First-principles data

1. RbZn(HSeO$_3$)$_2$Cl (P2/c): r2SCAN (remark: without LO-TO splitting) top optical phonon 3101 cm⁻¹